Simulation summary

Compound, Symmetry, System, Functional, Remark, Result
Mg3Ti2N4, P-3m1, (0001) surface, the study of adsorption in HSE06+D4 (starting from r²SCAN's structures), -, adsorption energy of Cl by HSE06+D4 -2.20 eV; adsorption energy of OH by HSE06+D4 -2.19 eV; adsorption energy of Cl less that of OH by HSE06+D4 -0.01 eV
Ti2GeN, P63/mmc, (10-10) surface, the study of adsorption in HSE06+D4 (starting from r²SCAN's structures), -, adsorption energy of Cl by HSE06+D4 -1.84 eV
GaAl, P4/nmm, (001) surface, the study of adsorption in HSE06+D4 (starting from r²SCAN's structures), -, adsorption energy of Cl by HSE06+D4 -0.66 eV
CoNi4Te8(0001) slab, P-3m1, -, the study of adsorption in HSE06+D4 (starting from r²SCAN's structures), -, adsorption energy of Cl by HSE06+D4 -1.13 eV
Al16GeSb15(110) slab, I-43m, -, the study of adsorption in HSE06+D4 (starting from r²SCAN's structures), on one of two sides that nearly tie, adsorption energy of Cl by HSE06+D4 -1.56 eV